Computed values

formula; space group; system; functional; remark; static dielectric constant; measured
GaNbO4; I-4; +1% uniaxial strain along [110]; GGA-PBEsol; -; 4.3; -
monoclinic HfO2; -; +3% shear strain between [100] and [010]; GGA-PBEsol; -; 18.5; unstrained HfO2 (monoclinic, P21/c): static permittivity 17
SrNiF6; R-3m; -1.5% biaxial strain in the (11-20) plane; r²SCAN; -; 8.9; -
InGa3N4; Pmm2; -; GGA-PBEsol; doubtful; 11.8; -
CaMg3Se4 (calcium magnesium selenide); Cm; at 1 GPa; r²SCAN; -; 11.1; -
OsP4Si4; P1; +3% uniaxial strain along [010]; r²SCAN; -; 16.3; -
AtBa2ClH2; P4mm; -; GGA-PBEsol; -; 9.0; -
LaCuO2 (lanthanum copper oxide); P63/mmc; -; r²SCAN+D3(BJ)-ATM; -; 12.0; -
MgWO4 (magnesium tungsten oxide); I41/a; -; GGA-PBEsol; -; 21.7; MgWO4 (P2/c): static permittivity 18 (298 K, component eps11, 5-500 kHz)
Al4InPSb4; I-4; -; GGA-PBEsol; -; 14.2; -
BiGe2Mg2P3; C2; -; r²SCAN; doubtful; 13.5; -
GaLiSTe; I212121; -; r²SCAN; -; 8.8; -
AlTaO4 (aluminum tantalum oxide); C2/m; -; GGA-PBEsol; -; 11.5; -
CdS3SeZn3; R3m; on the lattice of MgZn3S3Se; r²SCAN; -; 8.6; -
CsKPdI4 (cesium potassium palladium iodide); Pmmm; -; GGA-PBEsol; doubtful; 6.1; -
BaBrH3Sr; C2/m; -; r²SCAN; -; 11.3; -